1. PdCu5Zn6 in C2/m, Li substituting for Zn (next to 6 Cu, 2 Pd and 4 Zn), 1 in 18: DFT-r2SCAN (remark: doubtful: it relaxed to a cell whose proportions differ from the given one's by over 8%) DOS near E_F (about ±0.4 eV) 0.246 states/eV per atom